formula, case, theory, remark, full width at half maximum of the emission band at 0 K for electron capture at charge -1 [eV]
monoclinic hafnium(IV) oxide, "C_i center, total magnetization (μB): 1 for q = -1, 0 for q = -2, metastable minimum for q = -1", r²SCAN, one charge is never the lowest (negative U); such values missed their lab check, 0.50